Simulation summary

* CaLa2Cu in P4mm: r²SCAN hyperbolic spectral bandwidth Δ(ħω) 0.00 eV, average interband dielectric loss factor ε″ over the 800–2500 nm band 41
* Zr4CuZn in I422: r²SCAN hyperbolic spectral bandwidth Δ(ħω) 0.00 eV, average interband dielectric loss factor ε″ over the 800–2500 nm band 54
* SrAg2In5 in Immm: r²SCAN hyperbolic spectral bandwidth Δ(ħω) 0.00 eV, average interband dielectric loss factor ε″ over the 800–2500 nm band 56
* Zr3Ni8Zn in R3m: r²SCAN hyperbolic spectral bandwidth Δ(ħω) 0.00 eV, average interband dielectric loss factor ε″ over the 800–2500 nm band 58
* PdSn in P63/mmc: r²SCAN hyperbolic spectral bandwidth Δ(ħω) 0.07 eV, average interband dielectric loss factor ε″ over the 800–2500 nm band 20
* Sr2GaGe in Amm2: r²SCAN hyperbolic spectral bandwidth Δ(ħω) 0.36 eV, average interband dielectric loss factor ε″ over the 800–2500 nm band 8.6
* SrNiGe2 in R-3m: r²SCAN hyperbolic spectral bandwidth Δ(ħω) 0.00 eV, average interband dielectric loss factor ε″ over the 800–2500 nm band 15
* AgGa5Sn in P4/mmm: r²SCAN hyperbolic spectral bandwidth Δ(ħω) 0.00 eV, average interband dielectric loss factor ε″ over the 800–2500 nm band 72
* SrNi2Ge2 in P4/nmm: r²SCAN hyperbolic spectral bandwidth Δ(ħω) 0.00 eV, average interband dielectric loss factor ε″ over the 800–2500 nm band 39
* Y3Cu2Zn9 in Immm: r²SCAN hyperbolic spectral bandwidth Δ(ħω) 0.00 eV, average interband dielectric loss factor ε″ over the 800–2500 nm band 48
* AgZn6Al2 in C2/m: r²SCAN hyperbolic spectral bandwidth Δ(ħω) 0.00 eV, average interband dielectric loss factor ε″ over the 800–2500 nm band 18
* Sc3Cu2Zn3 in P-62m: r²SCAN hyperbolic spectral bandwidth Δ(ħω) 0.00 eV, average interband dielectric loss factor ε″ over the 800–2500 nm band 36
* Rh3PdIn4 in R-3m: r²SCAN hyperbolic spectral bandwidth Δ(ħω) 0.00 eV, average interband dielectric loss factor ε″ over the 800–2500 nm band 22
* ordered Mg0.25Zn1.75Ga3 in R-3: r²SCAN hyperbolic spectral bandwidth Δ(ħω) 0.00 eV, average interband dielectric loss factor ε″ over the 800–2500 nm band 111
* ZrMnAl5 in P4/mmm: r²SCAN hyperbolic spectral bandwidth Δ(ħω) 0.00 eV, average interband dielectric loss factor ε″ over the 800–2500 nm band 40
* Ba2Zr6O13 in C2/m: r²SCAN hyperbolic spectral bandwidth Δ(ħω) 1.23 eV, average interband dielectric loss factor ε″ over the 800–2500 nm band 1.8